r2SCAN meta-GGA run on L21 TmAu2In finished: G = 27 GPa, tensile modulus = 74 GPa
r2SCAN meta-GGA run on LiMnScWO6 (R3, no. 146) finished: G = 79 GPa, tensile modulus = 202 GPa